DFT results

Calculations on TaPt3 (space group Pm-3m) with LDA yield a min. optical phonon freq. at Γ (imag. as negative) of 107.2 cm-1.
With r²SCAN, we obtain for Ni3AuAl2 (space group P6/mmm) (on the lattice of Ni3AuIn2) a spin polarization P close to the Fermi level of -20.06 %.
Calculations on CuSnF6 (space group P-31c) with PBEsol yield a spin polarization P close to the Fermi level of -99.57 % and a largest local spin magnetic moment μ_spin of 0.774 μ_B.
Calculations on Cd2 Ge1 Se4 (space group Ama2, orthorhombic) with HSE06 yield a theoretical VBM–CBM gap of 0.2 eV.
Calculations on LuIrAl (space group P-62m) (-3.6% biaxial strain in the (0001) plane) with vdW-DF-C09 (remark: doubtful) yield an energy difference ΔE with respect to the unstrained lattice of 15.29 meV/atom.
Calculations on VCu3 (space group Pm-3m) with HSE06 (remark: doubtful) yield an isotropic aggregate V_P of 4.798 km/s, a transverse acoustic velocity v_T in polycrystalline form of 2.455 km/s and a Debye temperature derived from elastic moduli of 345.7 K.
Calculations on Ag1 Au1 Br6 K8 (space group Immm, orthorhombic) with r²SCAN yield a cell volume per atom of 37 Å3/atom.
With PBEsol, we obtain for Co1 Pt1 Ti1 Zn1 (space group F-43m, cubic) (remark: not the ground state) a net magnetic moment μ of 0.2 μB per atom.